First-principles data

Compound; Space group; System; Theory; Result; measured
Ca2 Ge4 Mg4 Y1; Immm; -; DFT (r2SCAN); magnetic moment 0.0 μB per atom; -
Ni3 Sr2; P3̄m1; -; DFT (PBE); formation energy -0.1 eV per atom; -
GaIn[Ir(CN)₆]2 strained by −0.8%; -; -; PBE-D3; "stiffness under even strain 35.1 GPa; binding of H2O 33.3 kJ/mol; largest sphere that fits 3.81 Å"; -
Li1 O4 Rb2 V1; Cmc2₁; -; mBJ; calculated excess of the least direct gap over the band gap in mBJ 0.02 eV; -
geikielite (magnesium titanate); R3̄; -; hybrid DFT (HSE06); calculated least direct gap 5.33 eV; band gap 3.7 eV (298 K)
Li2 Te3 Th1; C2/m; -; r2SCAN+rVV10; volume 29 Å³ per atom; -
Br3 Rb1 Sr1; Pnma; -; r2SCAN+rVV10; "density 3.66 g/cm³; energy above competing phases 27 meV/atom; cohesive energy 3.69 eV/atom"; -
Cl2 Cs2 I2 Yb1 (001); I4/mmm; -; r2SCAN+rVV10; surface energy 0.1 J/m²; -
Cs2 S4 Zn3; Ibam; substitutional phosphorus impurity at the sulfur site (P_S); the study of a defect (r2SCAN, against HSE06's band edges); defect's formation energy in mid-gap, under the growth that favours it 0.73 eV; -
F9 Pb1 Ta1; C2/c; -; optB86b-vdW; density 5.78 g/cm³; -
Ba3 C1 Ir1; Pmmm; -; r2SCAN+rVV10; magnetic moment 0.2 μB per atom; -
Lu4 Pd3; I4̄3d; -; DFT (r2SCAN); volume 22 Å³ per atom; -